First-principles data

Crystal	Space group	Case	Method	Remark	Result
tetragonal KNa₂CrO₄	No. 121	Ba_{K}, substituted fraction x = 1/4	DFT-r2SCAN	doubtful	substitution energy -2.1 eV
Ta5Al6	Cmmm	-	vdW-DF-cx	-	density of states within about 0.4 eV of the Fermi energy 0.510 states/eV per atom